Calculated properties

Ba2PtO2F2 (space group I4/mmm) (-3.6% biaxial strain in the (110) plane, other dimensions held) was studied in r2SCAN meta-GGA, where its nearest-neighbor distance averaged over all atoms equals 2.337 Å, its smallest first-neighbour distance of barium equals 2.563 Å and its d_max from Ba to its first coordination shell equals 2.754 Å.